trigonal Hf2(CN2)N2 (10-11) [P-3m1] was studied in HSE06, as a correction to r2SCAN+rVV10, where its ionisation energy (IE) of the most stable crystal face calculated with HSE06 equals 6.19 eV and its HSE06 electron affinity equals 2.62 eV. The (001) surface of Cd2SiTe4 [I-4] was studied in HSE06, as a correction to r2SCAN+rVV10, where its ionisation energy (IE) of the most stable crystal face calculated with HSE06 equals 5.27 eV and its HSE06 electron affinity equals 3.37 eV. Within HSE06, as a correction to r2SCAN+rVV10, monoclinic Ac2MgSiN4 (001) [P2_1/m] (remark: from the mean of two faces 0.8 eV apart) is found to have an ionisation energy (IE) of the most stable crystal face calculated with HSE06 of 3.16 eV and a HSE06 electron affinity of 1.37 eV. cubic yttrium scandium rhodium telluride YSc3Rh4Te4 (100) [P-43m] was studied in HSE06, as a correction to r2SCAN+rVV10 (remark: about 0.3 eV less on a face of like energy), where its ionisation energy (IE) of the most stable crystal face calculated with HSE06 equals 3.72 eV and its HSE06 electron affinity equals 2.68 eV. Within HSE06, as a correction to r2SCAN, tetragonal lead thorium oxide PbThO3 (001) [P4/nmm] is found to have an ionisation energy (IE) of the most stable crystal face calculated with HSE06 of 5.13 eV and a HSE06 electron affinity of 1.94 eV. Within HSE06, as a correction to r2SCAN, hexagonal rubidium dysprosium bismuth oxide Rb4Dy3BiO8 (10-11) [P6_3/mmc] (remark: a learned potential puts a cut that couldn't be used 0.08 J/m² lower; 4f levels left out) is found to have an ionisation energy (IE) of the most stable crystal face calculated with HSE06 of 4.08 eV and a HSE06 electron affinity of 0.27 eV. monoclinic indium gallium nitride InGa3N4 (10-1) [Cm] was studied in HSE06, as a correction to r2SCAN+rVV10 (remark: from the mean of two faces 1.0 eV apart), where its ionisation energy (IE) of the most stable crystal face calculated with HSE06 equals 6.01 eV and its HSE06 electron affinity equals 3.79 eV. tetragonal RaBa3SrO(O2)4 (001) [I4mm] was studied in HSE06, with the vacuum from r2SCAN, where its ionisation energy (IE) of the most stable crystal face calculated with HSE06 equals 4.95 eV.